monoclinic zirconia, Cl-Ta pair (ClO–TaZr), charge 0, spin 1, on the O site with 3 Zr at a mean 2.09 Å, about C1 symmetry, nucleus: O with 2 Zr at 2.05 to 2.08 Å and 1 Ta at 2.14 Å, 2.14 Å from the atom with the most spin | r2SCAN on HSE06 geometries (remark: in a test radical the isotropic part was over 25% off the all-electron value) | ¹⁷O isotropic hyperfine coupling constant -0.65 MHz | anisotropic part b of the ¹⁷O hyperfine interaction (A∥ = a_iso + 2b) 1.12 MHz
baddeleyite-type hafnium oxide, Lu-Ti pair (LuHf–TiHf), charge 0, spin 1/2, about C1 symmetry, nucleus: O with 3 Hf at 2.04 to 2.18 Å, 2.74 Å from the atom with the most spin | HSE | ¹⁷O isotropic hyperfine coupling constant -8.42 MHz | anisotropic part b of the ¹⁷O hyperfine interaction (A∥ = a_iso + 2b) -7.55 MHz | nuclear quadrupole coupling constant of ¹⁷O -1.37 MHz | electric field gradient asymmetry parameter 0.88 | integrated spin magnetization in the atom's Voronoi volume 0.042 electrons | net s-electron spin within the atom's projector augmented-wave sphere 0.001 electrons
ordered Hf₀.₅Zr₀.₅O₂ (Pc), Ta-Y pair (TaHf–YZr), polar orthorhombic phase, Hf and Zr in alternate (001) planes, charge +1, spin 1/2, about C1 symmetry, nucleus: O with 2 Hf at 2.09 to 2.13 Å, 1 Zr at 2.20 Å and 1 Y at 3.02 Å, 2.7 Å from the atom with the most spin | DD-PBE0 on HSE06 geometries (remark: a lower, rearranged state exists) | ¹⁷O isotropic hyperfine coupling constant -7.75 MHz | anisotropic part b of the ¹⁷O hyperfine interaction (A∥ = a_iso + 2b) -9.11 MHz | nuclear quadrupole coupling constant of ¹⁷O 0.85 MHz | integrated spin magnetization in the atom's Voronoi volume 0.052 electrons
α-alumina (R3̄c), F-Mg pair (FO–MgAl), charge +1, spin 1/2, about C1 symmetry, nucleus: O with 4 Al at 1.86 to 2.01 Å, 2.62 Å from the atom with the most spin | DD-PBE0 on HSE06 geometries (remark: HSE06, which gave the structure, may spread the hole too far) | ¹⁷O isotropic hyperfine coupling constant -2.08 MHz | anisotropic part b of the ¹⁷O hyperfine interaction (A∥ = a_iso + 2b) -5.56 MHz | nuclear quadrupole coupling constant of ¹⁷O 2.29 MHz | integrated spin magnetization in the atom's Voronoi volume 0.028 electrons
β-Ga2O3 (C2/m), Sn on Ga's site next to interstitial O, charge 0, spin 1/2, on the Ga site with 6 O at a mean 2.00 Å, about C1 symmetry, nucleus: O with 2 Ga at 1.86 to 1.91 Å, 1 Sn at 2.05 Å and 1 O at 2.11 Å, 2.11 Å from the atom with the most spin | r2SCAN on HSE06 geometries (remark: this charge is never the stable one; in a test radical the isotropic part was over 25% off the all-electron value) | ¹⁷O isotropic hyperfine coupling constant -50.7 MHz | anisotropic part b of the ¹⁷O hyperfine interaction (A∥ = a_iso + 2b) -39.9 MHz